compound & symmetry & system & method & remark & result \\
\hline
ordered Ta$_{0.25}$Nb$_{0.75}$AsP & P1, triclinic & - & optB88-vdW & doubtful: it includes the strain energy of another functional's geometry & energy of mixing from NbAsP and TaAsP in the C2/m structure -0.474 meV/atom \\
Sr$_2$PdIn$_3$ & Cm, monoclinic & - & DFT (PBEsol) & - & lowest optical phonon at the zone centre (negative if imaginary) 68.19 cm⁻¹; electron-phonon coupling constant λ 0.271; electrons' mean free path at 300 K 11.03 nm \\
BaMg$_2$Sb$_2$O$_8$ & R$\bar{3}$, rhombohedral & on the lattice of BaMg2As2O8 & GW (G₀W₀@HSE06) & - & calculated band gap 5.20 eV \\
Cu$_5$Au & C2/m, monoclinic & - & HSE06 hybrid DFT & - & volume 13.0 Å³ per atom \\